Simulation summary

atomic O adsorbed on aminated monoclinic HfO2(001), with 3.8 bridging NH2 and 3.8 bridging OH per nm² (coverage 0.95 per nm²) was studied in r²SCAN+rVV10 (remark: the surface is metastable, as it has a lower form; at best metastable, as a reacted form is lower in r2SCAN+rVV10; a bond of the surface opens), where its shortest interfacial O-Hf bond, adsorbate O to substrate Hf equals 2.07 angstrom and its shortest interfacial O-N bond, adsorbate O to substrate N equals 1.43 angstrom.

La on Al's site in a stack of amorphous Al2O3 between TiN(001) electrodes (amorphous Al2O3 region, 8.5 Å away from the last atomic plane of the electrode at interface 1, bonded to 4×O, 8.6×10¹³ cm⁻²) was studied in DFT (r2SCAN) (remark: one site in one model; includes another atom's leaving its site), where its q at EF of the electrode equals 0.00 e, its number of electrons the electrode gains from the defect, from Bader analysis equals -0.01, its QTAIM atomic charge of La equals 2.16 e and its distance from the La atom to its nearest bonded neighbour, O equals 2.27 angstrom.

a free-standing (101) slab of polar orthorhombic (Pca21) ZrO2 with 12 cation layers (polar axis along c, 1×2 supercell, 1 O²⁻ transferred from the negative to the positive surface per 74 Å²) was studied in r²SCAN on r²SCAN+rVV10 geometries (remark: not checked against measurements; rough, as the bare film leaves this phase), where its reaction energy per pair of charges placed on the surfaces, relative to the clean slab (negative if favourable) equals -1.148 eV.

the gas-phase reaction SiH2F2 → SiH2F + F was studied in PBE0-D3(BJ), where its ΔH_diss(298 K) of the bond equals 636.0 kJ mol⁻¹ and its reaction entropy change at 298 K, 1 bar equals 146 J/(mol K).